Computed values

## Pb2Hg6Se4Te3S (Fmm2)
PET-OMat-S (machine-learned potential) results
mean atomic volume: 34.9 Å3/atom

## Hf3AuCu2Zn3 (P-62m, hexagonal)
WC results
density of states N(E) averaged over approximately EF ± 0.2 eV: 0.667 states/eV per atom

## CrRh3 (Pm-3m, cubic), +1% biaxial strain parallel to (001)
DFT (r2SCAN) results
remark: doubtful
mean atomic volume: 13.9 Å3/atom

## La4Ti3O12 (R-3, rhombohedral), strained +3.6% in shear between [11-20] and [1-100]
DFT-PBEsol results
average electron effective mass: 1.46 mₑ

## TaIrNi2 (P4/mmm, tetragonal)
DFT-PBEsol results
second-order elastic constant C13: 197.4 GPa
second-order elastic constant C33: 384.8 GPa
second-order elastic constant C44: 165.7 GPa
Poisson's ratio (Hill): 0.293
speed of sound (longitudinal, polycrystalline): 5.371 km/s
aggregate shear-wave velocity VS: 2.908 km/s

## ordered GeSe0.75Te0.25 (Pm, monoclinic)
rev-vdW-DF2 results
mean atomic volume: 24.7 Å3/atom

## Rh5RuAl6 (Cmmm)
vdW-DF-C09 results
E_form: -1.04 eV atom⁻¹

## ordered Ba0.5Sr0.5HfO3 (R3m, rhombohedral)
DFT (r2SCAN) results
remark: doubtful
E_form: -3.73 eV atom⁻¹

## orthorhombic SiS2 (Ibam), -4.5% biaxial strain in the (010) plane
rev-vdW-DF2 results
median optical excitation energy: 7.042 eV
strain energy: 20.31 meV/atom
mean in-plane stress σ∥ (positive = tensile): -3.001 GPa

## Ta2IrCo3Ni2 (Cmmm, orthorhombic)
hybrid DFT (HSE06) results
remark: without LO-TO splitting
top zone-centre optical mode: 268 cm^-1

## BiZnPTe (R-3m)
PET-OMat-S+D3(BJ) (machine-learned potential) results
mean atomic volume: 25.0 Å3/atom

## Sc3BiN (Pm-3m), on the lattice of Sc3InN
DFT-PBEsol results
density of states N(E) averaged over approximately EF ± 0.2 eV: 0.783 states/eV per atom
Voigt–Reuss–Hill shear modulus: 58.89 GPa
Young's modulus (Voigt–Reuss–Hill average): 151.7 GPa
second-order elastic constant C11: 199.7 GPa
second-order elastic constant C12: 79.36 GPa
second-order elastic constant C44: 58.06 GPa